Simulation summary

crystal; case; method; remark; result
a-SiO2 with an OH site density of 4.1 sites/nm²; reaction O-H* + HfCp(OMe)3 → O-Hf(C5H5)(OMe)2* + MeOH (HfCp(OMe)3 = (cyclopentadienyl)trimethoxohafnium), 1.45 nm² surface unit cell, gas-phase pressure of 10 Pa; transition-state theory on r2SCAN+rVV10; "not checked against measurements; one patch of a glass that a learned potential made; the slab has a lower form"; "Ea,des of the gaseous product at 250 °C (Arrhenius) 0.54 eV; log10 of the attempt frequency for desorption of the volatile product in s⁻¹ at 250 °C 16.9; log10 k_des (k_des in s⁻¹) for the gaseous product at 250 °C 11.7"
a-HfO2 with an OH site density of 6.7 sites/nm²; reaction O-H* + Ru(EtCp)2 → O-Ru(EtCp)* + EtCpH (Ru(EtCp)2 = bis(ethylcyclopentadienyl)ruthenium), 1.19 nm² surface unit cell, gas-phase pressure of 10 Pa; transition-state theory on HSE06-D3(BJ)//r2SCAN+rVV10; "not checked against measurements; one patch of a glass that a learned potential made"; "Ea,des of the gaseous product at 250 °C (Arrhenius) 1.11 eV; log10 k_des (k_des in s⁻¹) for the gaseous product at 250 °C 8.1"
amorphous Al2O3 with 7.2 OH per nm²; "reaction O-H* + Ru(EtCp)2 → O-Ru(EtCp)* + EtCpH (Ru(EtCp)2 = bis(ethylcyclopentadienyl)ruthenium) at a full inhibitor layer of bis(dimethylamino)dimethylsilane (bound by SiMe2(NMe2)2 + H* → SiC4H12N* + C2H7N; 1.8 per nm²), less one molecule per cell,, 1.11 nm² cell, gas at 10 Pa"; transition-state theory on rev-vdW-DF2//r2SCAN+rVV10; "not checked against measurements; one patch of a glass that a learned potential made; the slab has a lower form; with estimated vibrations"; "Ea,des of the gaseous product at 250 °C (Arrhenius) 0.93 eV; log10 k_des (k_des in s⁻¹) for the gaseous product at 250 °C 11.3"
OH- and NH-terminated β-Si3N4(0001) (6.0 OH/nm², 6.0 NH/nm²); reaction Ru(tmm)(CO)3 → Ru(tmm)(CO)2* + CO (Ru(tmm)(CO)3 = tricarbonyl(trimethylenemethane)ruthenium), 1.50 nm² surface unit cell, gas-phase pressure of 10 Pa; transition-state theory on ωB97M-V//r2SCAN+rVV10; "not checked against measurements; the slab has a lower form; with estimated vibrations"; "Ea,des of the gaseous product at 250 °C (Arrhenius) 0.20 eV; log10 k_des (k_des in s⁻¹) for the gaseous product at 250 °C 11.6"
amorphous TiO2 with 4.1 OH per nm²; "reaction O-H* + Ru(EtCp)2 → O-Ru(EtCp)* + EtCpH (Ru(EtCp)2 = bis(ethylcyclopentadienyl)ruthenium) at a full inhibitor layer of bis(dimethylamino)dimethylsilane (bound by SiMe2(NMe2)2 + H* → SiC4H12N* + C2H7N; 2.0 per nm²), 1.46 nm² cell, gas at 10 Pa"; transition-state theory on optB88-vdW//r2SCAN+rVV10; "not checked against measurements; one patch of a glass that a learned potential made; with estimated vibrations"; "Ea,des of the gaseous product at 250 °C (Arrhenius) 0.86 eV; log10 k_des (k_des in s⁻¹) for the gaseous product at 250 °C 10.0"